crystal, space group, case, theory, volume [Å³ per atom]
LaY3Ge2Mo2O16, C2, "(010) biaxial strain, ε = +1.5%", r2SCAN, 13